Calculated properties

[HSE06] W2C in P-31m, +1.6% uniaxial strain along [0001], other dimensions held: calculated bandgap energy = 0.00 eV; vs experiment: unstrained W2C (hexagonal): band gap = 0 eV (a metal, no gap)
[SCAN+rVV10] YPd5Al4 in P4/mmm, +1.5% uniaxial strain along [100] (remark: doubtful): density of states within about 0.2 eV of the Fermi energy = 0.365 states/eV per atom